At the PBEsol level, Cu1 F1 Se1 Sr1 (P4/nmm, #129) shows a bulk modulus of 68 GPa.
According to PBEsol, Ag2 Li1 Nb1 S2 Se2 (P2, #3) has a bulk modulus of 20 GPa.